* RbBi2F7 (space group P-421m), spin polarization neglected: DFT-r2SCAN ΔEf -2.67 eV/atom
* matlockite-type BiOI: HSE06+D3 ΔEf -1.00 eV/atom
* ThNiGe (space group P63/mmc): DFT-r2SCAN ΔEf -0.81 eV/atom
* Zr2BeAs2 (space group P-6m2): DFT-PBE ΔEf -0.85 eV/atom
* Gd2Pt8P (space group Amm2): DFT-r2SCAN ΔEf -0.95 eV/atom
* LuPt2Si2 (space group I4/mmm): DFT-r2SCAN ΔEf -1.02 eV/atom
* LaPtSb (space group F-43m): DFT-r2SCAN ΔEf -1.30 eV/atom
* Sr3EuRhO6 (space group R-3c): DFT-r2SCAN ΔEf -2.65 eV/atom
* Na2SbF5 (space group P1): DFT-r2SCAN ΔEf -2.72 eV/atom
* Th (space group Pm-3n): DFT-PBE ΔEf 0.13 eV/atom
* Y3ScH (space group Pm-3m): r²SCAN+rVV10 ΔEf -0.12 eV/atom
* BaNiN (space group Pnma): DFT-r2SCAN ΔEf -0.57 eV/atom
* Rh3CuSn2 (space group P-3m1): DFT-r2SCAN ΔEf -0.36 eV/atom
* PdGa4 (space group Im-3m): DFT-r2SCAN ΔEf -0.06 eV/atom
* AcPdSi (space group I41md): DFT-r2SCAN ΔEf -0.94 eV/atom
* K3Au3Sb2 (space group R-3m): r²SCAN+rVV10 ΔEf -0.51 eV/atom
* Ga2Ti2V2N3 (space group P-3m1): DFT-r2SCAN ΔEf -1.22 eV/atom
* RbLaPt4 (space group Pmma): r²SCAN+rVV10 ΔEf -0.72 eV/atom
* Hg4SF6 (space group P42/nmc): DFT-r2SCAN ΔEf -1.40 eV/atom
* BaTeI (space group Immm): rev-vdW-DF2 ΔEf -1.42 eV/atom
* Na4Zn3Sb2O10 (space group Cm): DFT-r2SCAN ΔEf -1.71 eV/atom
* CaZrTe (space group I4/mmm), spin polarization neglected: r²SCAN+rVV10 ΔEf -0.91 eV/atom
* Ba2Pt2Ag (space group Cmce): DFT-r2SCAN ΔEf -0.69 eV/atom
* BaSiN2 (space group Cmce): DFT-r2SCAN ΔEf -1.37 eV/atom